Simulation summary

Formula & Symmetry & Case & Functional & Remark & Result & measured \\
\hline
La$_{2}$Cu$_{5}$Ga$_{3}$ & Pm, No. 6 & - & r2SCAN meta-GGA & - & bulk modulus 91 GPa & - \\
Nb3WS8 & R3m & - & r2SCAN+rVV10 & - & density 5.17 g/cm³; energy above competing phases 18 meV/atom; cohesive energy 5.57 eV/atom; states at Fermi level 0.42 per eV per atom & - \\
Co$_{2}$V$_{2}$O$_{7}$ & P2$_{1}$/c, No. 14 & - & r2SCAN+U & - & bulk modulus 109 GPa & - \\
mullite-type Bi$_{2}$Al$_{4}$O$_{9}$ (001) & - & - & r2SCAN meta-GGA & - & surface energy 0.89 J/m² & - \\
AlAsO4 & I-4 & neutral O vacancy, O-rich & r2SCAN meta-GGA & - & defect formation energy 3.30 eV & - \\
YHfN$_{2}$ & R$\bar{3}$m, No. 166 & neutral V$_{\mathrm{N}}$ defect & r2SCAN meta-GGA & - & energy of a vacancy of the most electronegative element 4.43 eV; change of the net moment by a vacancy 0.00 μB & - \\
monoclinic As2Se3 & P21/c & - & r2SCAN+D4 & - & bulk modulus 19 GPa & As2Se3 (amorphous): bulk modulus 14 GPa \\
zincblende SiC & - & - & the Wannier-Mott model (on r2SCAN's masses and permittivity) & by the Wannier-Mott model & calculated binding energy of the exciton that the optical gap counts 0.07 eV & - \\
B1 PbTe & - & - & HSE06 hybrid DFT & - & calculated least direct gap 1.12 eV; calculated band gap with spin-orbit coupling 0.16 eV & smallest direct gap 0.32 eV (rocksalt, 300 K), band gap 0.3 eV (approximate) \\
ZnSnN$_{2}$ & P3m1, No. 156 & - & r2SCAN meta-GGA & - & shear modulus 75 GPa; Young's modulus 198 GPa & - \\
TiSnS$_{3}$ & Pnma, No. 62 & - & HSE06+D3 & - & energy of formation -1.09 eV per atom & - \\
V$_{5}$GaC$_{2}$ & P6$_{3}$/mmc, No. 194 & - & r2SCAN meta-GGA & - & largest atomic moment 0.85 μB; magnetisation 0.00 T; size of the spin polarisation at Fermi level 0.00 %; lead of parallel spins over the best other order -11 meV per magnetic atom & - \\
Sr$_{2}$AlGe$_{3}$ (10$\bar{1}$2) & P3m1, No. 156 & - & r2SCAN meta-GGA & - & surface energy 0.56 J/m² & - \\
LiCr2B6 & P6/mmm & - & r2SCAN meta-GGA & - & volume 8.2 Å³ per atom & - \\
M-type LuTaO$_{4}$ & - & O$_{\mathrm{i}}$ defect & the study of a defect (r2SCAN, against HSE06's band edges) & - & defect's formation energy in mid-gap, under the growth that favours it 2.47 eV; interstitial's formation energy in mid-gap, from its element 1.37 eV & - \\
V2W4Mo3 & P-3m1 & - & r2SCAN meta-GGA & - & elongation of the equilibrium shape 1.03; flatness of the equilibrium shape 1; share of the equilibrium shape on its main form of face 33 %; mean surface energy of the equilibrium shape 3.42 J/m²; formation energy of a 5 nm particle 0.322 eV per atom; sphericity of the equilibrium shape 0.96 & - \\
CaLu2O4 & Pnma & - & an optimally tuned hybrid (PBE-based, with a spin-orbit correction) & - & calculated excess of the least direct gap over the band gap, by the optimally tuned hybrid 0.00 eV & - \\
CaLa$_{3}$O$_{4}$Se$_{3}$ (102) & Amm2, No. 38 & - & r2SCAN meta-GGA & - & surface energy 0.64 J/m² & - \\
In$_{2}$AsP & P$\bar{4}$m2, No. 115 & - & r2SCAN+rVV10 & - & elongation of the equilibrium shape 1; flatness of the equilibrium shape 1; share of the equilibrium shape on its main form of face 66 %; mean surface energy of the equilibrium shape 0.77 J/m²; formation energy of a 5 nm particle -0.183 eV per atom; sphericity of the equilibrium shape 0.91 & - \\
Ba$_{3}$InN (210) & Pm$\bar{3}$m, No. 221 & - & r2SCAN meta-GGA & - & surface energy 0.36 J/m² & - \\
Cu$_{3}$SI & Pnma, No. 62 & - & r2SCAN+rVV10 & - & energy of formation -0.13 eV per atom & - \\
Pd$_{15}$PtBi$_{4}$ & P4/mmm, No. 123 & - & r2SCAN meta-GGA & - & energy of formation -0.19 eV per atom & - \\
Hf$_{3}$SiN$_{2}$ & P6$_{3}$/mmc, No. 194 & - & r2SCAN meta-GGA & - & energy of formation -1.42 eV per atom & - \\
CeBi2O4Se & P4/mmm & - & r2SCAN+rVV10 & - & shear modulus 34 GPa; Young's modulus 92 GPa & - \\